formula; system; functional; enthalpy of formation [eV atom⁻¹]
C16 Zr₂Fe; spin-unpolarized; r2SCAN; 0.1